Simulation summary

formula; case; theory; remark; result
Mo(110) with a (2×1) overlayer of 0.5 ML O in threefold hollow sites; "reaction SiMe3(NMe2) → C5H14NSi* + H* (by C-H scission, on the surface's metal atoms; SiMe3(NMe2) = (dimethylamino)trimethylsilane), 1.12 nm² of surface per supercell"; r2SCAN+rVV10; -; "atoms-in-molecules (AIM) charge of the reacting C atom at the transition state 0.61 e; atoms-in-molecules (AIM) charge of the reacting H atom at the transition state -0.40 e"
bare tungsten(110); "reaction HfCpCl3 → C5H4Cl3Hf* + H* (by C-H scission; HfCpCl3 = trichloro(cyclopentadienyl)hafnium) at a full inhibitor layer of bis(dimethylamino)dimethylsilane (bound by SiMe2(NMe2)2 → SiC4H12N* + C2H6N*; 1.3 per nm²), 1.48 nm² of surface per supercell"; r2SCAN+rVV10; the inhibitors move aside, over an unknown barrier; "atoms-in-molecules (AIM) charge of the reacting C atom at the transition state -0.32 e; atoms-in-molecules (AIM) charge of the reacting H atom at the transition state -0.08 e"
bare ruthenium(0001); "reaction AlMe3 → C3H8Al* + H* (by C-H scission; AlMe3 = trimethylaluminium) at a full inhibitor layer of bis(dimethylamino)dimethylsilane (bound by SiMe2(NMe2)2 → SiC6H17N2* + ½ H2; 1.9 per nm²), 1.57 nm² of surface per supercell"; r2SCAN+rVV10; "an unconfirmed saddle; other bonds change too; the inhibitors move aside, over an unknown barrier"; "atoms-in-molecules (AIM) charge of the reacting C atom at the transition state -0.48 e; atoms-in-molecules (AIM) charge of the reacting H atom at the transition state -0.05 e"
otherwise H-covered 4H-SiC(000-1); reaction H(g) + CH3* → CH2* + H2(g) (abstraction by a radical) at a surface C atom, a neighbouring C bears H, 0.98 nm² cell; r2SCAN+rVV10; -; Bader partial charge of the reacting carbon atom at the transition state -0.07 e
bare Cu(111); "reaction Hf(NMe2)4 → C8H23HfN4* + H* (by C-H scission; Hf(NMe2)4 = tetrakis(dimethylamido)hafnium) at a full inhibitor layer of (dimethylamino)dimethyl(octyl)silane (bound by SiMe2(nOct)(NMe2) → SiC12H28N* + ½ H2; 1.3 per nm²), 1.48 nm² cell"; r2SCAN+rVV10; "an unconfirmed saddle; the inhibitors move aside, over an unknown barrier"; "atoms-in-molecules (AIM) charge of the reacting C atom at the transition state 0.57 e; atoms-in-molecules (AIM) charge of the reacting H atom at the transition state -0.27 e"
α-cristobalite SiO₂(101) surface with a single-silanol density of 4.9 nm⁻²; "reaction O-SiMe2(NMe2)* + O3 → O-SiMe2(NMeCH2-OOOH)* (oxidant's insertion; following O-H* + SiMe2(NMe2)2 → O-SiMe2(NMe2)* + HNMe2; the grafted Si is bonded to one O of the surface), slab model with a 1.63 nm² lateral cell"; r2SCAN+rVV10; -; "Bader partial charge of the reacting carbon atom at the transition state 0.39 e; Bader partial charge of the reacting hydrogen atom at the transition state 0.28 e"